First-principles data

- orthorhombic TaTeSe3 (Ama2): MACE-MPA-0 (machine-learned potential) transverse acoustic velocity v_T in polycrystalline form 1.797 km/s, Debye temperature (elastic) 202.1 K